{"compound": "wurtzite gallium(III) nitride", "system": "(V_Ga–Ge_Ga) defect complex, charge 0, spin 1, about C1 symmetry, nucleus: Ga with 4 N at 1.92 to 1.97 Å, 4.76 Å from the atom with the most spin", "method": "PBEsol on HSE06 geometries", "nuclear quadrupole coupling constant (NQCC) of gallium-69 [MHz]": -14.1, "local spin population from Voronoi analysis [electrons]": -0.001}